With r2SCAN on HSE06 geometries, we obtain for Mg on In's site next to Zn on In's site in bixbyite In2O3 [Ia-3] (charge -1, spin 1/2, on the In site with 6 O at a mean 2.18 Å and the In site with 6 O at a mean 2.19 Å, about C1 symmetry, nucleus: In with 6 O at 2.14 to 2.26 Å, 2.26 Å from the atom with the most spin) (remark: this charge is never the stable one; the isotropic part lacks core polarization) an isotropic hyperfine coupling constant a_iso for ¹¹⁵In of -57.9 MHz and an axial component of the ¹¹⁵In hyperfine tensor, (A∥ − a_iso)/2 of -2.57 MHz.